Task: estimate the DFT-PBEsol result for a (001) film of Ca4Sn2N (about 7 Å thick (on the ordered crystal's own axes)).
Answer: DOS near E_F (about ±0.2 eV) 0.597 states/eV per atom

Q: What does r²SCAN+rVV10 give for CoCeC₂ (#9)?
A: The DOS near E_F (about ±0.2 eV) is 1.442 states/eV per atom.

Q: What does WC give for the (110) surface of MnP-type PtGe (Pnma) (4.7 Å film)?
A: The DOS near E_F (about ±0.2 eV) is 0.412 states/eV per atom.

Task: estimate the optB88-vdW result for a (100)-oriented CaSr₂Ba₃ surface (#65) (t_film = 13.3 Å) (remark: doubtful).
Answer: DOS near E_F (about ±0.2 eV) 1.338 states/eV per atom

Q: What does DFT-HSE06 give for the (100) surface of InSnBi (I4mm) (9.0 Å film) (remark: doubtful)?
A: The DOS near E_F (about ±0.2 eV) is 0.451 states/eV per atom.

Q: What does DFT-PBEsol give for a (100)-oriented Ag₂Te₂Se surface (#12) (t_film = 10.4 Å)?
A: The DOS near E_F (about ±0.2 eV) is 0.429 states/eV per atom.

Q: What does MVS give for IrLaSb (#189)?
A: The DOS near E_F (about ±0.2 eV) is 0.465 states/eV per atom.

Task: estimate the optB88-vdW result for a (101)-oriented Cu₄Pt₃ surface (#139) (t_film = 8.2 Å).
Answer: DOS near E_F (about ±0.2 eV) 0.711 states/eV per atom

Task: estimate the HSE12s result for a (111)-oriented slab of GaRh₃ (thickness of about 13 Å, with substitution of the outermost Ga by In).
Answer: DOS near E_F (about ±0.2 eV) 0.640 states/eV per atom

Q: What does BEEF-vdW give for a (110)-oriented ZnRu₂Y₃ surface (#123) (t_film = 4.8 Å) (remark: doubtful)?
A: The DOS near E_F (about ±0.2 eV) is 1.049 states/eV per atom.

Task: estimate the DFT-HSE06 result for a (110)-oriented Al₅CuPtCo surface (#99) (t_film = 4.0 Å).
Answer: DOS near E_F (about ±0.2 eV) 0.421 states/eV per atom, spin polarisation near the Fermi level -5.80 % and largest atomic spin magnetic moment 1.805 Bohr magnetons

Task: estimate the r²SCAN+SOC result for a (101)-oriented YCa₃ surface (#129) (t_film = 11.1 Å).
Answer: DOS near E_F (about ±0.2 eV) 1.344 states/eV per atom

Task: estimate the DFT (LDA) result for the (11-20) surface of SrAuAg (P-6m2) (7.1 Å film).
Answer: DOS near E_F (about ±0.2 eV) 0.289 states/eV per atom

Q: What does HSE12 give for a (001)-oriented NiNbB₂ surface (#62) (t_film = 4.1 Å)?
A: The DOS near E_F (about ±0.2 eV) is 0.374 states/eV per atom.

Q: What does DFT (LDA) give for a (100)-oriented CuMgBa surface (#129) (t_film = 10.8 Å)?
A: The DOS near E_F (about ±0.2 eV) is 0.791 states/eV per atom.

Q: What does DFT-HSE06 give for the (10-11) surface of Au3Ag2Sn3 (P63/mcm) (11.2 Å film)?
A: The DOS near E_F (about ±0.2 eV) is 0.272 states/eV per atom.